Calculated properties

We ran r²SCAN on Ge3Si2O(PO4)6 [P-31c] and found that its field gradient Vzz (Si) is -0.55 ×10²¹ V/m², its field gradient's asymmetry (Si) is 0.00, its field gradient Vzz (P) is 3.33 ×10²¹ V/m² and its field gradient's asymmetry (P) is 0.40.
We ran r²SCAN on Sc4Ru7Ge6 [Im-3m] and found that its field gradient Vzz (Sc) is 5.69 ×10²¹ V/m², its field gradient's asymmetry (Sc) is 0.00, its quadrupole coupling size (Sc) is 30.3 MHz, its highest NQR line (Sc) is 6.48 MHz, its field gradient Vzz (Ge) is 0.97 ×10²¹ V/m² and its field gradient's asymmetry (Ge) is 0.00.
When Ba2BiAlO6 [R-3m] is calculated with r²SCAN, the field gradient Vzz (Bi) is -5.08 ×10²¹ V/m², the field gradient's asymmetry (Bi) is 0.00, the quadrupole coupling size (Bi) is 51.8 MHz and the highest NQR line (Bi) is 8.63 MHz.
We ran r²SCAN+U+rVV10 on Cs3AgCo2Br8 [P-3m1] and found that its field gradient Vzz (Ag) is -1.13 ×10²¹ V/m², its field gradient's asymmetry (Ag) is 0.11, its field gradient Vzz (Co) is 0.63 ×10²¹ V/m², its field gradient's asymmetry (Co) is 0.05, its quadrupole coupling size (Co) is 6.38 MHz and its highest NQR line (Co) is 1.37 MHz.
When InVBr4 [C2/m] is calculated with r²SCAN+U+rVV10, the field gradient Vzz (In) is -3.91 ×10²¹ V/m², the field gradient's asymmetry (In) is 0.49, the quadrupole coupling size (In) is 72.9 MHz, the highest NQR line (In) is 11.9 MHz, the field gradient Vzz (V) is 0.48 ×10²¹ V/m² and the field gradient's asymmetry (V) is 0.91.
We ran r²SCAN on InAsF6 [R-3] and found that its field gradient Vzz (In) is 0.41 ×10²¹ V/m², its field gradient's asymmetry (In) is 0.00, its quadrupole coupling size (In) is 7.58 MHz, its highest NQR line (In) is 1.26 MHz, its field gradient Vzz (As) is -0.37 ×10²¹ V/m² and its field gradient's asymmetry (As) is 0.00.
When Na3CoGa3O8 [R-3m] is calculated with r²SCAN+U, the field gradient Vzz (Na) is -1.43 ×10²¹ V/m², the field gradient's asymmetry (Na) is 0.22, the quadrupole coupling size (Na) is 3.61 MHz, the highest NQR line (Na) is 1.82 MHz, the field gradient Vzz (Co) is 14.2 ×10²¹ V/m² and the field gradient's asymmetry (Co) is 0.00.
We ran r²SCAN+rVV10 on C10H14B2CdCl4N2O4 [P-1] and found that its field gradient Vzz (N) is 1.43 ×10²¹ V/m², its field gradient's asymmetry (N) is 0.43, its quadrupole coupling size (N) is 0.705 MHz, its highest NQR line (N) is 0.605 MHz, its field gradient Vzz (Cd) is -4.01 ×10²¹ V/m² and its field gradient's asymmetry (Cd) is 0.31.
When Rb2KUS4 [P2/m] is calculated with r²SCAN+rVV10, the field gradient Vzz (K) is -2.12 ×10²¹ V/m², the field gradient's asymmetry (K) is 0.83, the quadrupole coupling size (K) is 3.09 MHz and the highest NQR line (K) is 1.71 MHz.
We ran r²SCAN+rVV10 on CsLiTlCl3 [P21/m] and found that its field gradient Vzz (Cs) is -5.38 ×10²¹ V/m², its field gradient's asymmetry (Cs) is 0.24, its quadrupole coupling size (Cs) is 0.446 MHz, its highest NQR line (Cs) is 0.095 MHz, its field gradient Vzz (Li) is 0.075 ×10²¹ V/m² and its field gradient's asymmetry (Li) is 0.75.
We ran r²SCAN on Mg2AgGa3 [Pmm2] and found that its field gradient Vzz (Ag) is 7.56 ×10²¹ V/m² and its field gradient's asymmetry (Ag) is 0.11.
When LaHfCu [P4/nmm] is calculated with r²SCAN, the field gradient Vzz (La) is -21.9 ×10²¹ V/m², the field gradient's asymmetry (La) is 0.00, the quadrupole coupling size (La) is 109 MHz, the highest NQR line (La) is 23.4 MHz, the field gradient Vzz (Hf) is 16.9 ×10²¹ V/m² and the field gradient's asymmetry (Hf) is 0.00.
When SrMg2Pd2 [I4/mmm] is calculated with r²SCAN, the field gradient Vzz (Sr) is 4.25 ×10²¹ V/m², the field gradient's asymmetry (Sr) is 0.00, the quadrupole coupling size (Sr) is 31.4 MHz, the highest NQR line (Sr) is 5.23 MHz, the field gradient Vzz (Mg) is 0.43 ×10²¹ V/m² and the field gradient's asymmetry (Mg) is 0.00.
When SrMgAg2 [P63/mmc] is calculated with r²SCAN, the field gradient Vzz (Sr) is -4.30 ×10²¹ V/m², the field gradient's asymmetry (Sr) is 0.00, the quadrupole coupling size (Sr) is 31.7 MHz, the highest NQR line (Sr) is 5.29 MHz, the field gradient Vzz (Mg) is 2.23 ×10²¹ V/m² and the field gradient's asymmetry (Mg) is 0.00.
We ran r²SCAN on Pd5SbP [P4/mmm] and found that its field gradient Vzz (Sb) is 5.18 ×10²¹ V/m², its field gradient's asymmetry (Sb) is 0.00, its quadrupole coupling size (Sb) is 68.0 MHz, its highest NQR line (Sb) is 20.4 MHz, its field gradient Vzz (P) is 0.69 ×10²¹ V/m² and its field gradient's asymmetry (P) is 0.00.
We ran r²SCAN+U on Co2(OH)3Br [C2/m] and found that its field gradient Vzz (Br) is 4.21 ×10²¹ V/m², its field gradient's asymmetry (Br) is 0.00, its quadrupole coupling size (Br) is 31.4 MHz and its highest NQR line (Br) is 15.7 MHz.
When C15H15CuN2O6P [P-1] is calculated with r²SCAN+rVV10, the field gradient Vzz (Cu) is -12.5 ×10²¹ V/m², the field gradient's asymmetry (Cu) is 0.15, the quadrupole coupling size (Cu) is 66.3 MHz, the highest NQR line (Cu) is 33.3 MHz, the field gradient Vzz (P) is 3.42 ×10²¹ V/m² and the field gradient's asymmetry (P) is 0.45.
We ran r²SCAN+rVV10 on SrGdCuTeSe2 [Cmcm] and found that its field gradient Vzz (Te) is -10.8 ×10²¹ V/m², its field gradient's asymmetry (Te) is 0.08, its field gradient Vzz (Se) is 9.67 ×10²¹ V/m² and its field gradient's asymmetry (Se) is 0.19.
We ran r²SCAN on Ti4C3As [P63/mmc] and found that its field gradient Vzz (As) is -11.9 ×10²¹ V/m², its field gradient's asymmetry (As) is 0.00, its quadrupole coupling size (As) is 89.7 MHz and its highest NQR line (As) is 44.9 MHz.
We ran r²SCAN+rVV10 on BaTaSe3 [P63/mmc] and found that its field gradient Vzz (Ba) is 1.08 ×10²¹ V/m², its field gradient's asymmetry (Ba) is 0.00, its quadrupole coupling size (Ba) is 6.17 MHz, its highest NQR line (Ba) is 3.09 MHz, its field gradient Vzz (Ta) is -29.3 ×10²¹ V/m² and its field gradient's asymmetry (Ta) is 0.00.
We ran r²SCAN+rVV10 on C6H10S [C2/c] and found that its field gradient Vzz (S) is -25.8 ×10²¹ V/m², its field gradient's asymmetry (S) is 0.60, its quadrupole coupling size (S) is 43.4 MHz and its highest NQR line (S) is 22.9 MHz.
When La4ZnSi [F-43m] is calculated with r²SCAN, the field gradient Vzz (Zn) is 2.86 ×10²¹ V/m², the field gradient's asymmetry (Zn) is 0.00, the quadrupole coupling size (Zn) is 8.43 MHz, the highest NQR line (Zn) is 2.53 MHz, the field gradient Vzz (Si) is -1.78 ×10²¹ V/m² and the field gradient's asymmetry (Si) is 0.00.
When ZrRhIn2 [Cmcm] is calculated with r²SCAN, the field gradient Vzz (In) is -10.4 ×10²¹ V/m², the field gradient's asymmetry (In) is 0.07, the quadrupole coupling size (In) is 195 MHz and the highest NQR line (In) is 32.5 MHz.
When MoRh6Ga [P4/mmm] is calculated with r²SCAN, the field gradient Vzz (Mo) is 0.78 ×10²¹ V/m², the field gradient's asymmetry (Mo) is 0.00, the quadrupole coupling size (Mo) is 0.412 MHz, the highest NQR line (Mo) is 0.124 MHz, the field gradient Vzz (Ga) is 1.05 ×10²¹ V/m² and the field gradient's asymmetry (Ga) is 0.00.
We ran r²SCAN+rVV10 on Ba2HfSeS3 [Immm] and found that its field gradient Vzz (Ba) is -5.88 ×10²¹ V/m², its field gradient's asymmetry (Ba) is 0.03, its quadrupole coupling size (Ba) is 33.6 MHz, its highest NQR line (Ba) is 16.8 MHz, its field gradient Vzz (Hf) is 9.58 ×10²¹ V/m² and its field gradient's asymmetry (Hf) is 0.33.
When KPbFe2Br8 [C2/m] is calculated with r²SCAN+U+rVV10, the field gradient Vzz (Fe) is -7.64 ×10²¹ V/m² and the field gradient's asymmetry (Fe) is 0.57.
We ran r²SCAN on Ca8IrBi2 [C2/m] and found that its field gradient Vzz (Bi) is 12.2 ×10²¹ V/m², its field gradient's asymmetry (Bi) is 0.27, its quadrupole coupling size (Bi) is 125 MHz and its highest NQR line (Bi) is 20.7 MHz.
We ran r²SCAN on BaMg2In2 [P4/mmm] and found that its field gradient Vzz (Ba) is 1.68 ×10²¹ V/m², its field gradient's asymmetry (Ba) is 0.00, its quadrupole coupling size (Ba) is 9.57 MHz, its highest NQR line (Ba) is 4.79 MHz, its field gradient Vzz (Mg) is 1.66 ×10²¹ V/m² and its field gradient's asymmetry (Mg) is 0.30.
We ran r²SCAN+rVV10 on CsVSe3 [C2221] and found that its field gradient Vzz (Cs) is 2.41 ×10²¹ V/m², its field gradient's asymmetry (Cs) is 0.78, its quadrupole coupling size (Cs) is 0.200 MHz, its highest NQR line (Cs) is 0.040 MHz, its field gradient Vzz (V) is -3.08 ×10²¹ V/m² and its field gradient's asymmetry (V) is 0.65.
When LiCaPdF6 [P42nm] is calculated with r²SCAN, the field gradient Vzz (Li) is -0.075 ×10²¹ V/m², the field gradient's asymmetry (Li) is 0.28, the quadrupole coupling size (Li) is 0.073 MHz, the highest NQR line (Li) is 0.037 MHz, the field gradient Vzz (Ca) is -2.56 ×10²¹ V/m² and the field gradient's asymmetry (Ca) is 0.91.
We ran r²SCAN+U on BaLaFe2O6 [P4/mmm] and found that its field gradient Vzz (Ba) is 2.82 ×10²¹ V/m², its field gradient's asymmetry (Ba) is 0.00, its quadrupole coupling size (Ba) is 16.1 MHz, its highest NQR line (Ba) is 8.03 MHz, its field gradient Vzz (La) is -1.14 ×10²¹ V/m² and its field gradient's asymmetry (La) is 0.00.
We ran r²SCAN on K2PbTeO6 [R3] and found that its field gradient Vzz (Pb) is 13.2 ×10²¹ V/m², its field gradient's asymmetry (Pb) is 0.00, its field gradient Vzz (Te) is 0.80 ×10²¹ V/m² and its field gradient's asymmetry (Te) is 0.00.